Task: estimate the r2SCAN result for CoHf29N40 in C2/m, No. 12.
Answer: total magnetic moment per atom 0.00 μB per atom

Q: What does r2SCAN give for the (100) surface of Ti4CN3 in Pm-3m?
A: The DFT-r2SCAN adsorption energy of atomic fluorine is -1.74 eV.